LuCd₄O(BO₃)₃ (Cm) | r²SCAN | density: 6.42 g/cm³ | energy above competing phases: 0 meV/atom | cohesive energy: 5.33 eV/atom
InCr₃Tc₂Se₈ (R3̄m) | r²SCAN | density: 5.98 g/cm³ | energy above competing phases: 276 meV/atom | cohesive energy: 3.68 eV/atom